Calculated properties

When a Ge dangling bond (backed by two Ge and one O) near the interface of GeO2 on Ge(001) (0.9 Å into the Ge from interface 1, total charge 0, reaction: Ge-H + NH3 → Ge-NH2 + H2) is calculated with DFT-r2SCAN (remark: one path at one site in one model; the bonds that change differ from those named; an end point may not be fully relaxed; may include a change elsewhere in the stack; more than one step, with one saddle converged; the path dips below its start; only H's modes are counted; not checked against measurements), the ZPE(TS) − ZPE(initial state), H isotope is -0.223 eV, the ZPE correction to the forward barrier (D) is -0.158 eV, the ZPE(transition state) − ZPE(final state) for hydrogen is -0.034 eV, the change in reverse barrier height due to zero-point energy, D case is -0.024 eV, the reaction ZPE change, products minus reactants, with ¹H is -0.189 eV and the zero-point energy contribution to ΔE of reaction, with deuterium is -0.133 eV.